DFT results

optB88-vdW//rev-vdW-DF2 gives the overall NiAl(s) deposition reaction from Ni(CH2CHCH2)2(g), 3 Al(CH3)3(g) and 5/2 H2(g), releasing 2 Al(CH2CHCH2)(CH3)2(g) and 5 CH4(g) (remark: this method missed its lab check, putting depositions too far uphill) a ΔEel for the reaction of -5.26 eV, a ΔG at 200 °C with each gas at 1 bar of -4.63 eV, a ΔG at 300 °C with each gas at 1 bar of -4.60 eV and a ΔG at 400 °C with each gas at 1 bar of -4.55 eV.
ωB97M-V//r²SCAN+rVV10 gives the reaction O-H* + SiH2Cl2 → O-SiH2Cl* + HCl (first ligand exchange) on Ge(100)-(2×1) with each dimer carrying OH on one atom and H on the other, OH always on the same side of the row (surface cell area 1.28 nm²) (remark: not checked against measurements) a ΔE_ads before reaction (negative if bound) of -0.67 eV, an energy of reaction between isolated reactants and isolated products of -0.37 eV, a reaction energy from separated reactants to separated products, best site found of -0.53 eV, a reaction energy to the adsorbed product state, referenced to the separated reactants, before desorption of -0.80 eV and a ΔE_des of the gaseous product of 0.44 eV.